DFT results

DFT (PBEsol) predicts that RhLaP (P6₃/mmc, no. 194) has a calculated density of 7.561 g/cm^3, a mean NN distance of 2.619 Å, an a of 4.086 Å, a lattice parameter c of 8.286 Å and a mean Rh-site bond distance (CN = 3) of 2.359 Å.

r2SCAN meta-GGA gives Nb3Mn5Co3Zn (P3m1) (remark: doubtful) a calculated density of 8.269 g/cm^3, a mean NN distance of 2.507 Å, an a of 4.874 Å, a lattice parameter c of 7.766 Å and a mean Zn-site bond distance (CN = 16) of 2.857 Å.

DFT (PBEsol) predicts that CoNiSi (P4/nmm, no. 129) has a calculated density of 7.230 g/cm^3, a mean NN distance of 2.240 Å, an a of 3.400 Å, a lattice parameter c of 5.789 Å and a mean Ni-site bond distance (CN = 9) of 2.540 Å.

r²SCAN+rVV10 gives CdSe (Cmcm) a calculated density of 6.419 g/cm^3, a mean NN distance of 2.758 Å, an a of 3.884 Å, a lattice constant b of 12.94 Å, a lattice parameter c of 3.940 Å and a mean Cd-site bond distance (CN = 5) of 2.788 Å. Experimentally, CdSe (hexagonal, class 6mm, P63mc) has a density of 5.68 g/cm³.

DFT (PBEsol) predicts that Ca₂Se₃ (P1̄, no. 2) has a calculated density of 4.115 g/cm^3, a mean NN distance of 2.764 Å, an a of 4.346 Å, a lattice constant b of 5.208 Å, a lattice parameter c of 6.017 Å and a mean Ca-site bond distance (CN = 9) of 3.197 Å.

r2SCAN meta-GGA predicts that Hg8S6TeSe (Pm) has a calculated density of 7.512 g/cm^3, an a of 7.401 Å, a lattice constant b of 4.272 Å, a conventional unit cell angle β of 99.99 deg and a mean Hg-site bond distance (CN = 4) of 2.623 Å.

r2SCAN meta-GGA gives TiY₄P₅ (I4/m, no. 87) a calculated density of 4.358 g/cm^3, a mean NN distance of 2.681 Å, an a of 8.738 Å, a lattice parameter c of 5.573 Å and a mean Ti-site bond distance (CN = 6) of 2.671 Å.

HSE06 hybrid DFT predicts that Cs2HfClBr5 (I4mm) has a calculated density of 4.316 g/cm^3, a mean NN distance of 2.859 Å, an a of 7.827 Å, a lattice parameter c of 11.04 Å and a mean Cs-site bond distance (CN = 12) of 3.916 Å.